Calculated properties

* In6AlSb7 (R3): r²SCAN lattice constant a 12.15 Å, unit-cell parameter c 11.25 Å
* Ge6SSe4Te (P3m1): r²SCAN lattice constant a 3.940 Å, unit-cell parameter c 21.35 Å
* ScPt9Sn2 (P4/mmm): r²SCAN lattice constant a 4.007 Å, unit-cell parameter c 12.04 Å
* beta-GaS, substitutional Ca impurity at the Ga site, 1 of 16 replaced: r²SCAN+D3(BJ) lattice constant a 3.618 Å, unit-cell parameter c 15.58 Å, mean distance between the dopant and its 4 nearest neighbours 2.655 Å, relative change in mean atomic volume 2.570 %
* WMo3 (Fm-3m): r²SCAN lattice constant a 6.310 Å, ρ 12.47 g/cc, average nearest-neighbour interatomic distance 2.732 Å, shortest interatomic distance 2.732 Å
* FePd6Al (P4/mmm): r²SCAN lattice constant a 5.468 Å, unit-cell parameter c 3.864 Å
* Ca6Zn5Ga (Cmmm): r²SCAN lattice constant a 5.148 Å, cell length b 15.47 Å, unit-cell parameter c 7.340 Å, ρ 3.619 g/cc, average nearest-neighbour interatomic distance 3.156 Å, shortest interatomic distance 3.146 Å
* Mg5AgZn2 (Fmmm): r²SCAN lattice constant a 9.976 Å, cell length b 9.976 Å, unit-cell parameter c 12.46 Å
* AgBO2 (I-42d): r²SCAN lattice constant a 4.671 Å, unit-cell parameter c 6.761 Å
* CsRbTe3 (Cc), As substituting for Te (5-fold site), 1 in 18: GGA-PBEsol lattice constant a 8.401 Å, cell length b 11.73 Å, unit-cell parameter c 8.273 Å, mean distance between the dopant and its 2 nearest neighbours 2.596 Å, relative change in mean atomic volume -0.044 %
* Ti8N4O (P-4m2), Cl substituting for N (site 2 of 3), 1 in 8: r²SCAN lattice constant a 4.258 Å, unit-cell parameter c 8.662 Å, mean distance between the dopant and its 6 nearest neighbours 2.343 Å, relative change in mean atomic volume 4.992 %
* Ir2Ni4GaSi (P-4m2): GGA-PBEsol lattice constant a 3.744 Å, unit-cell parameter c 6.784 Å
* NiPt (C2/m), substitutional Zn impurity at the Ni site (next to 4 Ni and 8 Pt), 1 of 16 replaced: r²SCAN lattice constant a 5.342 Å, cell length b 5.331 Å, unit-cell parameter c 7.904 Å, mean distance between the dopant and its 12 nearest neighbours 2.679 Å, relative change in mean atomic volume 0.785 %
* NbAu2 (P6/mmm), substitutional Li impurity at the Au site, 1 of 18 replaced: r²SCAN lattice constant a 4.643 Å, unit-cell parameter c 2.735 Å, mean distance between the dopant and its 11 nearest neighbours 2.826 Å, relative change in mean atomic volume -1.090 %
* cinnabar (HgS) (P3221), Cd substituting for Hg, 16.7% Cd: HSE06+D3 lattice constant a 4.174 Å, unit-cell parameter c 9.638 Å, mean distance between the dopant and its 2 nearest neighbours 2.553 Å, relative change in mean atomic volume -2.335 %
* BaNb4O6 (Cmmm), P substituting for O (4-fold site), 1 in 18: r²SCAN lattice constant a 6.069 Å, cell length b 6.052 Å, unit-cell parameter c 8.114 Å, mean distance between the dopant and its 4 nearest neighbours 2.292 Å, relative change in mean atomic volume 3.194 %